Calculated properties

Within r²SCAN, SrPtGe3 (I4mm) (-1.5% biaxial strain in the (001) plane) is found to have a unit cell dimension a of 4.446 angstrom, a c lattice constant of 10.27 angstrom, a D_calc of 8.191 g/cm^3, an average nearest-neighbor distance ⟨dNN⟩ of 2.650 angstrom, a shortest Ge–X distance (X in the first shell) of 2.476 angstrom and a maximum first-shell Ge–neighbour separation r_max of 2.689 angstrom. In experiments on unstrained SrPtGe3 (BaNiSn3 type, I4mm), a = 4.486, c = 10.136 Å (powder, X-ray Rietveld refinement). Na2ZrTeO6 (R-3, No. 148) was studied in GGA-PBEsol (remark: without LO-TO splitting), where its highest Γ-point phonon frequency equals 835 cm^-1. Na2LiMnH6 (P-3m1, No. 164) was studied in LDA, where its stiffness matrix element C44 equals 5.22 GPa, its maximum local spin moment equals 1.629 μ_B, its ν_VRH equals 0.234, its polycrystalline P-wave velocity equals 4.622 km s⁻¹, its polycrystalline shear wave velocity equals 2.723 km s⁻¹ and its Debye temperature ΘD from the average sound velocity equals 410.4 K. Mo2ZnC (R3m, No. 160) was studied in PET-OMAD-S (machine-learned potential), where its lowest optical-branch frequency at the BZ center (negative for an imaginary mode) equals 107.4 cm^-1. PbLaZnNbO6 (R3, No. 146) was studied in r²SCAN0, where its calculated minimum direct band gap equals 5.497 eV. Within SevenNet-l3i5 (machine-learned potential), Ag3CuIn2 (Amm2) is found to have an arithmetic mean of the Voigt and Reuss shear moduli of 12.77 GPa, a polycrystalline Young's modulus (Hill) of 36.40 GPa, a ν_VRH of 0.425, a polycrystalline P-wave velocity of 3.259 km s⁻¹, a polycrystalline shear wave velocity of 1.178 km s⁻¹ and a Debye temperature ΘD from the average sound velocity of 150.5 K. LuTaS4 (P2/m, No. 10) (on the lattice of ScTaS4) was studied in r²SCAN+D3(BJ), where its arithmetic mean of the Voigt and Reuss shear moduli equals 30.90 GPa, its polycrystalline Young's modulus (Hill) equals 76.12 GPa and its ν_VRH equals 0.232. Within r²SCAN+D3(BJ), CrF5 (C2/m, No. 12) (on the lattice of MoF5) is found to have a maximum local spin moment of 1.047 μ_B. Ni2CuSn (P4/mmm, No. 123) was studied in revTPSS, where its electronic DOS in a window of about ±0.2 eV centered on the Fermi energy equals 0.544 states/eV per atom and its mean Fermi speed equals 4.657 10⁵ m/s. InGaAl3Sb5 (R3m, No. 160) (+3% biaxial strain in the (0001) plane, other dimensions held) was studied in PET-OMat-S (machine-learned potential), where its strain energy equals 18.06 meV per atom and its average in-plane stress (tensile positive) equals 2.862 GPa. TiO (Fm-3m) was studied in LAK, where its formation energy from the elements equals -2.4 eV per atom. As measured, TiO (Fm-3m) has a formation enthalpy of -519.7 kJ/mol (cubic, 298 K). Within GGA-PBEsol, Ag5Si (Amm2, No. 38) (+3% uniaxial strain along [100]) is found to have a mean atomic volume of 16 A^3/atom.